Q: What does r2SCAN+D3(BJ) give for the (100) surface of Cs5H4Br (C2/m) (13.2 Å film)?
A: The surface energy per unit area is 0.2 J/m^2.

Task: estimate the r2SCAN meta-GGA result for Hf7PdN8 (Cm, monoclinic) (long dopant–dopant distance) (remark: doubtful: a label or description may not fit the structure that was computed).
Answer: density of states within about 0.4 eV of the Fermi energy 0.221 states/eV per atom and pair binding energy (negative = bound) -0.576 eV

Task: estimate the r2SCAN meta-GGA result for the (101) facet of MoCo3Al2 (P4/mmm, tetragonal) (t_film = 5.2 Å).
Answer: WF 4.1 eV

Task: estimate the HSE06 hybrid DFT result for the point defect N_O (site 4 of 8) in HfTa2TiO8 (Cm, monoclinic) (1/24 substitution).
Answer: density of states within about 0.4 eV of the Fermi energy 0.068 states/eV per atom

Task: estimate the revPBE0 result for MgBeGe2P3Sb (P1, triclinic).
Answer: calculated band-gap energy 2.0 eV

Task: estimate the PET-MAD-S 1.6 (machine-learned potential) result for Ba2Au6ZnGa (R-3m, rhombohedral).
Answer: bulk elastic modulus 72 GPa

Q: What does vdW-DF-cx give for the (11-20) surface of SrZnO2 (R-3m) (5.7 Å film)?
A: The surface energy per unit area is 0.9 J/m^2.

Q: What does HSE06 hybrid DFT give for the (001) facet of TiPd4 (I4/m, tetragonal) (t_film = 7.7 Å) (remark: doubtful: it includes the strain energy of another functional's geometry)?
A: The surface energy per unit area is 1.6 J/m^2.

Q: What does MS0 give for the point defect In_Al in Y4AlS3 (Cmmm, orthorhombic) (1/4 substitution)?
A: The density of states within about 0.4 eV of the Fermi energy is 0.340 states/eV per atom.

Q: What does DFT-LDA give for the point defect Pb_Sc in ScGa2AlN4 (Pm, monoclinic) (1/4 substitution)?
A: The net magnetic moment of the simulation cell (spin only) is 0.926 Bohr magnetons and the largest atomic spin magnetic moment is 0.122 Bohr magnetons.

Q: What does HSE06 hybrid DFT give for Sc3InN4 (Pmmn, orthorhombic) (remark: doubtful: it includes the strain energy of another functional's geometry)?
A: The heat of formation is -1.5 eV atom⁻¹.

Q: What does HISS give for the neutral point defect Bi_i in Y6PdBi2 (P31m, trigonal) (27-atom supercell) (remark: doubtful: a label or description may not fit the structure that was computed)?
A: The density of states within about 0.4 eV of the Fermi energy is 0.774 states/eV per atom.

Task: estimate the r2SCAN meta-GGA result for the (100) surface of Sr2TiPtO6 (I4/m) (11.0 Å film).
Answer: electron affinity 4.8 eV

Q: What does DFT (PBEsol) give for the point defect W_Zr in zirconium monosulfide (ZrS) (P4/nmm, tetragonal) (1/16 substitution)?
A: The density of states within about 0.4 eV of the Fermi energy is 0.549 states/eV per atom.

Task: estimate the PET-OMat-S (machine-learned potential) result for CoPd4Ni3 (P3m1).
Answer: heat of formation 0.1 eV atom⁻¹

Q: What does DFT (PBEsol) give for Mo2IrCo (P4/mmm)?
A: The cell volume per atom is 14 Å³/atom.

Q: What does DFT (PBEsol) give for a neutral In-on-Cr antisite in CrIn2Se4 (Imma) (28-atom cell, from the pure elements)?
A: The ΔEf is 0.1 eV.

Q: What does HSE06 hybrid DFT give for BaHfWN4 (P21/m, monoclinic)?
A: The calculated smallest direct gap is 3.060 eV.

Task: estimate the HSE06 hybrid DFT result for the point defect Ga_Sn (site 2 of 8) in Sn8Ge3Si5 (Pm, monoclinic) (1/16 substitution).
Answer: energy of substitution -0.2 eV

Task: estimate the r2SCAN meta-GGA result for the neutral point defect V_In (next to 2 As and 2 Sb) in In3Al3As4Sb2 (C222, orthorhombic) (24-atom supercell).
Answer: calculated widest DOS gap near the Fermi level EF 0.710 eV and calculated energy gap between occupied and unoccupied states 0.000 eV

Q: What does DFT (PBEsol) give for the neutral point defect Sn_i in Sn3Si4 (C2/m, monoclinic) (Si-rich limit, 42-atom supercell) (remark: doubtful: the cell, or its vacuum, may be too small for this result)?
A: The ΔEf is 1.9 eV.

Q: What does HSE06 hybrid DFT give for the (111) facet of Mg6Si2N (Fm-3m, cubic) (t_film = 19.5 Å)?
A: The calculated band-gap energy is 0.0 eV.

Task: estimate the PET-OMat-S (machine-learned potential) result for the (100) facet of Hf2WSi2 (P4/mbm, tetragonal) (t_film = 16.5 Å).
Answer: surface energy per unit area 2.5 J/m^2

Q: What does MACE-MPA-0 (machine-learned potential) give for AgAsO2 (C2, monoclinic)?
A: The Hill shear modulus is 10.99 GPa, the Young's modulus E in the Hill approximation is 27.40 GPa, the Hill-averaged Poisson ratio is 0.246, the longitudinal wave speed cL in a polycrystal is 2.583 km s⁻¹, the polycrystalline transverse sound velocity is 1.498 km s⁻¹ and the θD^el is 188.2 K.

Q: What does BLYP give for the point defect Mg_Sc in ScBiRu2O6 (R3, rhombohedral) (1/4 substitution) (remark: doubtful: the average over energy may be far from the value at the Fermi level itself, and can even change the other way)?
A: The density of states within about 0.4 eV of the Fermi energy is 0.701 states/eV per atom.

Task: estimate the r2SCAN+D3(BJ) result for the neutral point defect Mo_i in potassium dioxodithiomolybdate (K2MoO2S2) (C2/c, monoclinic) (28-atom supercell).
Answer: net magnetic moment of the simulation cell (spin only) 2 Bohr magnetons and largest atomic spin magnetic moment 1.680 Bohr magnetons

Task: estimate the r2SCAN+rVV10 result for Y6Ag4AlGa (I4/mmm, tetragonal).
Answer: density of states within about 0.4 eV of the Fermi energy 0.623 states/eV per atom and mixing enthalpy with respect to P4/mmm Y3Ag2Al and P4/mmm Y3Ag2Ga 3.523 meV atom⁻¹

Task: estimate the MS-PBEl result for the (010) surface of Sc3SiSe2 (Immm) (10.8 Å film).
Answer: calculated band-gap energy 0.0 eV

Q: What does HISS give for the (110) facet of ScSbSe (P4/nmm, tetragonal) (t_film = 10.7 Å)?
A: The calculated band-gap energy is 0.0 eV.

Task: estimate the DFT (PBEsol) result for the point defect Hf_Ta in C15 TaV2 (1/8 substitution).
Answer: energy of substitution 0.5 eV

Task: estimate the DFT-LDA result for the neutral point defect V_Sc (site 1 of 2) in Sc2GeSe4 (R3m, rhombohedral) (28-atom supercell, referenced to the pure elements) (remark: doubtful: it includes the strain energy of another functional's geometry).
Answer: ΔEf 5.7 eV

Task: estimate the DFT (PBEsol) result for Se substituting for Cl in AcSCl (F-43m) (1 in 16).
Answer: net magnetic moment of the simulation cell (spin only) 1 Bohr magnetons and largest atomic spin magnetic moment 0.348 Bohr magnetons